- gaseous W(CO)4(SMe2), name: tetracarbonyl(dimethyl sulfide)tungsten: ωB97M-V without VV10//ωB97X-D3(BJ) (remark: not checked against measurements) mean static electronic polarizability 24.2 Å³